MACE-MPA-0 (machine-learned potential) run on cubic MgCdSc4O8 in F-43m, No. 216 finished: aggregate compressional wave velocity V_P = 7.209 km s⁻¹, polycrystalline transverse sound velocity = 3.808 km s⁻¹, Debye temperature from elastic constants = 542.0 K
GGA-PBEsol run on tetragonal Fe6GaSn in P4/mmm, No. 123, at 10 GPa finished: lattice parameter a = 3.652 angstrom, c = 7.159 angstrom, calculated density = 9.102 g/cm3, ⟨d_NN⟩ = 2.523 angstrom
GGA-PBEsol run on trigonal InAlN2 in P3m1, No. 156, on the lattice of InGaN2 finished: calculated minimum direct energy gap = 0.568 eV; vs experiment: Al0.5In0.5N (alloy, wurtzite, P63mc): optical gap = 2.56 eV (film, sputtered on sapphire, degenerate n-type 10^20-10^21 cm-3, Burstein-Moss shifted)
GGA-PBE run on rhombohedral HfWMoC2 in R3m, No. 160 finished: electronic density of states near the Fermi level (within about 0.2 eV) = 0.685 states/eV per atom, intraband plasma frequency ω_p (isotropic average) = 4.685 eV, free-carrier plasma energy in the ab plane = 4.684 eV, Drude plasma energy ħω_p along the c axis = 4.686 eV, directionally averaged resistivity–mean free path product = 9.379 10⁻¹⁶ Ω m², product of resistivity and electron mean free path in the ab plane = 9.155 10⁻¹⁶ Ω m²
GGA-PBE run on tetragonal TiZrC2 in P4/mmm, No. 123 finished: bulk modulus B_0 = 229 GPa
PBE+U run on Bi4CoNi3O12 in P-1 finished: net magnetic moment μ = 0.1 Bohr magnetons per atom
PBE+D3(BJ) run on Ga2TeS in P-6m2, -0.75% biaxial strain in the (0001) plane finished: lattice parameter a = 3.820 angstrom, c = 16.08 angstrom, calculated density = 4.888 g/cm3, ⟨d_NN⟩ = 2.465 angstrom, minimum first-shell distance around S = 2.412 angstrom, longest S bond length in the first coordination shell = 2.412 angstrom
HSE06 hybrid DFT run on cubic FePb2TaO6 in Fm-3m, No. 225 (remark: not the ground state; doubtful: the step to a band edge, which was taken from another method's bands, may not hold here) finished: calculated energy gap = 2.9 eV
PBE+D4 run on orthorhombic Si2P2O in Cmc21, No. 36, -2% biaxial strain in the (001) plane finished: V/N = 17 Å3/atom
GW (G₀W₀@PBE) run on rhombohedral TiSiC2 in R3m, No. 160 finished: calculated minimum direct energy gap = 2.004 eV
GGA-PBEsol run on orthorhombic Hf3TiN2 in Amm2, No. 38, -1.2% uniaxial strain along [001] finished: longest N bond length in the first coordination shell = 2.227 angstrom, strain averaged over the two transverse directions = 0.244 %
r2SCAN meta-GGA run on orthorhombic Al2TaNbO8 in Pnc2, No. 30, -0.75% biaxial strain in the (100) plane finished: lattice parameter a = 4.791 angstrom, cell length b = 4.443 angstrom, c = 11.21 angstrom, calculated density = 6.345 g/cm3, ⟨d_NN⟩ = 1.883 angstrom, minimum first-shell distance around Al = 1.874 angstrom
GGA-PBEsol run on tetragonal Au3In3N2Sb2 in P4mm, No. 99, at 0.5 GPa finished: V/N = 20 Å3/atom
r2SCAN meta-GGA run on tetragonal MgAg5Cd4 in P4/mmm, No. 123, -2% biaxial strain in the (110) plane finished: V/N = 18 Å3/atom
MACE-MPA-0 (machine-learned potential) run on tetragonal KLuSn2O6 in P4/mmm, No. 123 (remark: without LO-TO splitting) finished: highest Γ-point phonon frequency = 774 1/cm
GGA-PBEsol run on tetragonal titanium orthosilicate (TiSiO4) in P-421m, No. 113 finished: CBM effective mass = 2.08 m₀
r2SCAN meta-GGA run on wurtzite germanium carbide, started as wurtzite finished: calculated minimum direct energy gap = 3.259 eV
MS2 run on hexagonal ZrWN2 in P-6, No. 174 finished: electronic density of states near the Fermi level (within about 0.4 eV) = 0.158 states/eV per atom
vdW-DF run on Sc2Ge2S5, 2D form finished: CBM depth below vacuum = 5.0 eV
PW91 run on cubic KOs2S6 in Fd-3m, No. 227 finished: calculated energy gap = 0.0 eV
GGA-PBE run on trigonal TiVMoN3 in P3m1, No. 156, at 3 GPa finished: electronic density of states near the Fermi level (within about 0.2 eV) = 0.527 states/eV per atom
GGA-PBE run on Sn3Si5 in Cm, -3.6% uniaxial strain along [100] (remark: doubtful) finished: electronic density of states near the Fermi level (within about 0.4 eV) = 0.117 states/eV per atom
GGA-PBE run on monoclinic CsRbGe2Cl6 in Pm, No. 6, +1.6% uniaxial strain along [100] (remark: doubtful) finished: directionally averaged hole effective mass (harmonic mean) = 2.492 m₀
DFT-LDA run on orthorhombic Ru3Ir in Imm2, No. 44 finished: electronic density of states near the Fermi level (within about 0.2 eV) = 0.783 states/eV per atom, Fermi-surface average of v_F = 6.112 10⁵ m/s